OH/H-terminated Ge(100)-(2×1) (one of each per dimer, all OH on the same side of the dimer row), Cl atom (in Cl3Hf; bonded to Hf; one of 3 alike) of reacted HfCl4 (split into Cl3HHfO (with OH from the slab, on O) and Cl (on Ge)), adsorption density 0.78 nm⁻² by r2SCAN ΔSCF on r2SCAN+rVV10 geometries (remark: its lab check passed, but had no case like this; other products may be lower) => Cl 2p3/2 BE (vs. E_vac of the adsorbate-free surface, one-point calibration to experiment) 203.66 eV
amorphous HfO2 with 6.7 OH groups/nm², Cl atom (bonded to Si, and to Hf of the surface; one of 2 alike) of intact adsorbed SiMe2Cl2, adsorption density 0.84 nm⁻² by HSE06 ΔSCF on r2SCAN+rVV10 geometries (remark: its lab check passed, but had no case like this; one small patch, and a learned potential made the glass; at best metastable, as a reacted form is lower; a bond of the surface opens) => Cl 2p3/2 BE (vs. E_vac of the adsorbate-free surface, one-point calibration to experiment) 202.91 eV